DFT results

We ran DFT-r2SCAN on VW4Mo3 (Immm) and found that its elastic constant (C44) is 118 GPa, its elastic constant (C55) is 119 GPa and its elastic constant (C66) is 168 GPa.